First-principles data

Formula; System; Method; Remark; ⁶⁷Zn quadrupole coupling constant (C_Q) [MHz]; Asymmetry parameter η of the electric field gradient tensor
a-InGaZnO (In:Ga:Zn = 2:1:3); "Zn atom (bonded to 4 O; 2.68 Å from the defect) at interstitial H (charge +1; as a hydroxyl; nearest metals Zn at 2.5 Å, Zn at 2.5 Å, In at 2.7 Å, Zn at 2.7 Å and In at 3.0 Å)"; r2SCAN; "such values missed their lab check; a learned potential made the glass"; -13.6; 0.72